formula  theory  remark  result
interface of β-Ga$_{1.25}$Al$_{0.75}$O$_3$ with β-AlGaO$_3$ grown on β-AlGaO$_3$(001)  a dielectric-dependent hybrid with spin–orbit coupling  this method failed a lab check: barrier for holes  hole barrier from the first layer into the second 0.0741 eV
interface of SrZrO$_3$ with BaSn$_{0.5}$Hf$_{0.5}$O$_3$ grown on SrZrO$_3$(001)  a dielectric-dependent hybrid with spin–orbit coupling  -  hole barrier from the first layer into the second 0.0193 eV; calculated first layer's gap 5.93 eV; calculated second layer's gap 6.64 eV
β-AlIn0.5Ga0.5O3/β-Al0.75Ga1.25O3 on β-Ga2O3(001)  a dielectric-dependent hybrid with spin–orbit coupling  this method failed a lab check: barrier for holes  hole barrier from the first layer into the second 0.116 eV
interface of Ga0.8125Al0.1875N with Ga0.875Al0.125N grown on Ga0.8125Al0.1875N(0001)  HSE06 with spin–orbit coupling  this method failed a lab check: barrier for holes  hole barrier from the first layer into the second -0.0330 eV